Task: estimate the PBEsol result for SrNiCuSi (P63mc).
Answer: E_f -0.42 eV/atom